Compound, Symmetry, Case, Theory, Remark, Result
ZrZn2Ga, P4/mmm, -, r2SCAN, -, net magnetization 0.00 Bohr magnetons per atom
orthorhombic LiPrIn2, "Cmcm, no. 63", -, r2SCAN+rVV10, 4f moments left out, net magnetization 0.00 Bohr magnetons per atom
CaGeO3 wollastonite, P-1, -, r2SCANh, -, computed energy gap 5.22 eV
orthorhombic Sc5AsS4, "Immm, no. 71", -, r2SCAN, -, "spread of the SC gap Δ(k) over the FS (r2SCAN, incl. any SOC correction) 73 %; defect-free London length λL calculated with r2SCAN, including the spin-orbit correction if any 47 nm; r2SCAN superconducting coherence length in the clean limit, including any spin-orbit correction 143 nm; λep⟨(ħω)²⟩ in r²SCAN, including any correction for spin–orbit coupling 278 meV²; logarithmic average phonon frequency ω_log in r2SCAN, including any spin-orbit correction 17.8 meV; thermodynamic critical field Hc at 0 K 38 mT"
melilite-type Ba2MgGe2O7, -, "gap: HSE06, wavelength: 589, thickness: 500", r2SCAN, -, computed Kane energy at the minimum direct band gap 0.27 eV
orthorhombic LaAg10Zn2, "Fmmm, no. 69", -, r2SCAN, -, net magnetization 0.00 Bohr magnetons per atom
orthorhombic SrMg2UN4, "Fmm2, no. 42", -, HSE06, -, computed direct gap Eg^dir 2.52 eV
cubic Cs6BaCl8, "Fm-3m, no. 225", -, HSE06, -, computed energy gap 6.19 eV
orthorhombic Ce2OsSi3, "Fmmm, no. 69", -, r2SCAN, -, cell volume per atom 20.2 Å^3/atom
orthorhombic Ho2CoC, "Immm, no. 71", -, r2SCAN, 4f moments left out, net magnetization 0.00 Bohr magnetons per atom
tetragonal SrMg4Tl2, "P4_2/mnm, no. 136", -, r2SCAN, -, cell volume per atom 26.3 Å^3/atom
orthorhombic Ca3Mg4Sn4, "Immm, no. 71", -, r2SCAN, -, net magnetization 0.00 Bohr magnetons per atom
Li4MgAu, P6/mmm, (20-21) surface, r2SCAN, -, surface energy σ 0.60 J m-2
monoclinic YCu2Te3, "C2/m, no. 12", -, r2SCAN, -, net magnetization 0.00 Bohr magnetons per atom
monoclinic Ca2RuGe2, "C2/m, no. 12", -, r2SCAN, -, "r2SCAN square-wire resistivity ρ (w = 8 nm, T = 300 K, any SOC correction included) 54.7 μΩ-cm; Drude relaxation time at 300 K (r2SCAN, with any spin-orbit correction) 11.4 fs; phonon contribution to the resistivity at 77 K from Ziman's formula with the r2SCAN functional and any spin-orbit coupling (SOC) correction 10.44 μΩ-cm; plasma frequency ωp (r²SCAN, with any spin-orbit correction) 2.63 eV; temperature coefficient of the phonon-limited resistivity at 300 K (r2SCAN, with any spin-orbit correction) 0.358 % per K; ratio of the resistivity along the least conductive direction to that along the most conductive 2.73"
monoclinic Ca4Ta2O9, "P2_1/c, no. 14", -, HSE06, -, computed direct gap Eg^dir 5.66 eV; computed band-gap energy (incl. SOC) 5.60 eV; mass density 5.78 g cm⁻³; energy above the convex hull of competing phases -38 meV atom⁻¹
orthorhombic K2PdTe2, "Immm, no. 71", -, HSE06, -, highest principal lattice thermal conductivity at 300 K from the Peierls–Boltzmann equation with the HSE06 hybrid functional 2.80 W/(m K)
rhombohedral LaWN3(02-21) surface, -, -, r2SCAN, -, surface energy σ 1.46 J m-2
tetragonal Li3NiFe4O8, "P-4m2, no. 115", -, r2SCAN+U, -, E_f -1.76 eV per atom
KSc(SO4)2, C2/m, -, "a photodiode's simulation (drift-diffusion, with HSE06's gap and AMSET on r2SCAN's bands)", -, bandwidth × quantum efficiency 0.00 GHz; quantum efficiency at a wavelength of 193 nm 0.00 %
MgGeO3 ilmenite, -, -, "Kwant, on bands from HSE06 with spin-orbit coupling", "or more, for an indirect gap, without phonons", zero-bias tunneling resistance 5 log₁₀ of Ω cm²
monoclinic Ge2AsS2, "C2/m, no. 12", -, vdW-DF-cx, -, E_f -0.14 eV per atom
tetragonal Ti4Os5Al(215) surface, "P4/mmm, no. 123", -, r2SCAN, -, E_vac − EF 4.06 eV
OsAl2, I4/mmm, -, "r2SCAN with independent particles and HSE06's gap, at 589 nm", -, double refraction at 589 nm (if that is longer than the direct-gap wavelength) 0.162; n at 589 nm (for ħω < direct Eg) 4.10
Ti2V2C3, C2/c, -, r2SCAN, -, net magnetization 0.00 Bohr magnetons per atom
NiSnF6, R-3, -, "r2SCAN+U, quasi-harmonic to first order", -, "αV/3 (300 K, r2SCAN+U) 23.4 ppm/°C; r2SCAN+U Grüneisen parameter γ at 300 K 0.62; isochoric thermal pressure coefficient γV at 300 K from r2SCAN with a Hubbard U correction 1.61 MPa/K; r2SCAN+U a-axis linear CTE at 300 K 34.8 ppm/°C; αb at 300 K from r2SCAN+U 34.8 ppm/°C; axial thermal expansivity d(ln c)/dT at 300 K from r2SCAN+U 0.5 ppm/°C"
rhombohedral Pd2CuSi4, "R-3m, no. 166", -, r2SCAN with the coupling to phonons, -, "r2SCAN electronic specific heat coefficient γ, including any spin-orbit correction 9.82 mJ/(mol K²)"
V5P2N, Pbam, -, r2SCAN, -, modulus of rigidity (G) 127 GPa; elastic modulus 322 GPa
cubic Tm3Au3Sb4, "I-43d, no. 220", "temperature: 300, mass of: Sb, mass: 209.0", "Boltzmann equation in the hybrid HSE06, with Sb's mass set to 209", -, "coherence fraction κC/κL at 300 K (HSE06 phonon BTE, one element's mass changed) 10.97 %; four-phonon scattering fraction for heat-carrying phonons at 300 K (BTE, HSE06, one element's mass changed) 5.2 %; Λ50% of κL accumulation (300 K, BTE, HSE06, one element's mass changed) 39.9 nm; HSE06 phonon BTE thermal conductivity in the a direction at 300 K with a modified mass for one atomic species 1.33 W/(m K); κL along b at 300 K (BTE, HSE06, one element's mass modified) 1.33 W/(m K); HSE06 phonon thermal conductivity in the c direction at 300 K from the Boltzmann transport equation with the mass of one atomic species changed 1.33 W/(m K)"
Dy3Pd2In3, P-62m, -, r2SCAN+rVV10, -, second-largest principal plasma energy ħω_p as a fraction of the largest 0.59; solar absorptance of a flat surface 40 %; daylight transmittance at a film thickness of 200 nm 0.00 %; −Re(ε)/Im(ε) at a wavelength of 555 nm 0.21; 555 nm reflectivity 52 %; reflectance difference between polarizations at 555 nm 7 points
hexagonal ZrCoGa(11-21) surface, "P-62m, no. 189", -, r2SCAN, -, surface energy σ 1.90 J m-2
Mn5Ge, Cmmm, -, r2SCAN, -, mass density 6.90 g cm⁻³; energy above the convex hull of competing phases 23 meV atom⁻¹; atomisation energy per atom 3.42 eV per atom; density of states at the Fermi level 0.66 per eV per atom